Crystal, Case, Functional, Remark, Q_Bader of Zr (ground state) [e], "net Bader charge of the core-ionized zirconium atom, core-hole charge included [e]", Spread of the Zr 3d5/2 initial-state shifts across like atoms (highest minus lowest) [eV]
pristine monoclinic ZrO2(-111), "surface Zr atom (bonded to 6 O, and to F of the adsorbate; 1.1 Å below the adsorbate-free surface's top heavy atom; one of 3 alike) beside intact adsorbed WF6, surface concentration Γ = 0.75 nm⁻²", r2SCAN on r2SCAN+rVV10 geometries, "at best metastable, as a reacted form is lower", 2.65, 2.72, 0.42